formula, symmetry, method, bulk modulus B_0 [GPa]
Li2S3Zn2, "P42/nmc, no. 137", DFT-r2SCAN, 61
Ir4Ga8B, I41/acd, DFT-r2SCAN, 182
F4NaTl, "P63mc, no. 186", DFT-r2SCAN, 54
Os3Ti2V, "P-3m1, no. 164", DFT-r2SCAN, 276
BrC4Sc4Ta, "P63/mmc, no. 194", DFT-r2SCAN, 144
Zn(OH)Cl, Pbca, r2SCAN+rVV10, 50
NH4Cd2F5, Pmmn, r2SCAN+rVV10, 71
thorium ditelluride (ThTe2), "P-3m1, no. 164", DFT-r2SCAN, 14